Computed values

[MACE-MPA-0 (machine-learned potential)] NbPtCuAl (F-43m, no. 216): single-crystal elastic constant C11 = 171.3 GPa, single-crystal elastic constant C12 = 178.9 GPa, single-crystal elastic constant C44 = 70.34 GPa
[rev-vdW-DF2] V2Sn (I4/mmm, no. 139), biaxial ε_∥ = +2%, (100) plane (remark: without LO-TO splitting): highest optical phonon frequency at Γ = 281 cm^-1
[DFT-PBEsol] Rb2NbSeBr5 (I4mm, no. 107) (remark: doubtful): mean electronic dielectric constant ε_∞ = 4.570, directionally averaged long-wavelength refractive index = 2.138
[r2SCAN+rVV10] MnGaGe (P4/nmm, no. 129): DOS near E_F (about ±0.2 eV) = 0.500 states/eV per atom, spin polarisation near the Fermi level = -14.56 %, largest atomic spin magnetic moment = 3.175 μ_B [observed: ordered moment = 1.66 μB (Cu2Sb type, for Mn, M(I) site)]
[DFT (LDA)] CsLuTeSe (R3m, no. 160): mean electronic dielectric constant ε_∞ = 6.626, directionally averaged long-wavelength refractive index = 2.574, birefringence n_∥ − n_⊥ relative to the optic axis = -0.287
[PET-OMAD-S (machine-learned potential)] MgPtSi (F-43m, no. 216): minimum optical phonon frequency ω_min at the Γ point (imaginary modes negative) = 195.2 cm^-1
[DFT (LDA)] TiS (P6_3/mmc, no. 194), -3.6% [1-100] uniaxial strain (remark: without LO-TO splitting): highest optical phonon frequency at Γ = 377 cm^-1
[PBEsol+D3(BJ)] NaLaTe2 (R-3m, no. 166): single-crystal elastic constant C13 = 25.43 GPa, single-crystal elastic constant C33 = 42.26 GPa, single-crystal elastic constant C44 = 23.58 GPa, polycrystalline Poisson's ratio ν (Hill average) = 0.268, polycrystalline longitudinal sound velocity = 3.327 km/s, speed of sound (shear waves, polycrystal) = 1.874 km/s
[DFT-PBEsol] cotunnite (PbCl2) (Pnma), at 2 GPa: calculated smallest direct gap = 3.803 eV [observed: PbCl2 (orthorhombic, Pnma) at ambient pressure: band gap = 4.88 eV (298 K)]
[DFT-PBEsol] D019 MoIr3, biaxial ε_∥ = +0.75%, (0001) plane: minimum optical phonon frequency ω_min at the Γ point (imaginary modes negative) = 101.1 cm^-1
[DFT-PBEsol] Ta4Nb5 (P-3m1, no. 164): minimum optical phonon frequency ω_min at the Γ point (imaginary modes negative) = 62.44 cm^-1, phonon contribution to the basal-plane electrical resistivity at 300 K = 19.02 micro-ohm cm, phonon-induced electrical resistivity in the c direction at 300 K = 19.37 micro-ohm cm, electron-phonon coupling constant λ = 1.098, electron mean free path λ (300 K) = 2.755 nm
[DFT-PBEsol] SrNiCuSi (P-6m2, no. 187): bulk resistivity at room temperature = 13.1 micro-ohm cm
[Stillinger-Weber (force field)] Cd3Hg2Se5 (I-4m2, no. 119), -1% [100] uniaxial strain (remark: without LO-TO splitting): highest optical phonon frequency at Γ = 256 cm^-1
[rev-vdW-DF2] orthorhombic OsB2 (Pmmn), -1% biaxial strain in the (001) plane: DOS near E_F (about ±0.2 eV) = 0.200 states/eV per atom
[r2SCANh] Ba4BiAsO8 (Cmmm): calculated E_gap = 2.59 eV
[vdW-DF-cx] ZrNi6Al (P4/mmm, no. 123), biaxial ε_∥ = -1.5%, (110) plane: DOS near E_F (about ±0.2 eV) = 0.709 states/eV per atom
[WC] AgLiCdO2 (P3m1) (remark: doubtful: it includes the strain energy of another functional's geometry): formation energy per atom = -0.81 eV/atom
[r2SCAN+rVV10] WSTe (P-3m1), on the lattice of HfSTe: average nearest-neighbour interatomic distance = 2.649 Å, average distance from the W site to its 6 nearest neighbors = 2.649 Å
[DFT-PBEsol] LuSb2O4Cl (P4/mmm, no. 123): minimum optical phonon frequency ω_min at the Γ point (imaginary modes negative) = 73.12 cm^-1, mean electronic dielectric constant ε_∞ = 6.277, directionally averaged long-wavelength refractive index = 2.506
[optB86b-vdW] Sc4SbGaN2 (P-6m2, no. 187): volume = 16.2 Å³/atom
[DFT (r2SCAN)] Y3TaS7 (Cmcm, no. 63): hole conductivity effective mass (directional harmonic mean) = 0.816 mₑ
[MACE-MPA-0 (machine-learned potential)] ZrAgNi4 (F-43m): minimum optical phonon frequency ω_min at the Γ point (imaginary modes negative) = 115.4 cm^-1
[DFT-PBEsol] FrPtCl6 (R-3m, no. 166): Debye temperature from elastic constants = 85.19 K
[rVV10] TaNbPt2S6Se2 (Cm, no. 8), biaxial ε_∥ = -3%, (001) plane: DOS near E_F (about ±0.4 eV) = 0.395 states/eV per atom, strain-induced change in total energy = 12.82 meV atom⁻¹, half-trace of the in-plane stress tensor (compression negative) = -3.509 GPa